DFT results

Compound & Space group & Method & Result \\
\hline
Ga$_2$InRh & Cmcm & DFT (r2SCAN) & mean interband ε2 from 800 to 2500 nm 32 \\
LaY3Ag4 & P4/mmm & DFT (r2SCAN) & states at the Fermi level 0.64 per eV per atom \\